{"compound": "Y5GaN6", "space_group": "P-6m2", "method": "PET-OMAD-S (machine-learned potential)", "VRH shear modulus G [GPa]": 43.54, "modulus of elasticity (Hill average) [GPa]": 117.8, "VRH Poisson's ratio": 0.352}
{"compound": "HfW2Ti5C8", "space_group": "C2/m", "method": "PET-OMat-S (machine-learned potential)", "VRH shear modulus G [GPa]": 183.4, "modulus of elasticity (Hill average) [GPa]": 448.8, "VRH Poisson's ratio": 0.224, "isotropic aggregate VP [km s⁻¹]": 7.700, "polycrystalline transverse sound velocity [km s⁻¹]": 4.595, "θD^el [K]": 690.8}
{"compound": "NbWMo5", "space_group": "Fmm2", "method": "PET-OMAD-S (machine-learned potential)", "bulk modulus B0 [GPa]": 247}
{"compound": "HfZr3Si8", "space_group": "Amm2", "method": "PBEsol", "volume [Å3/atom]": 16.2}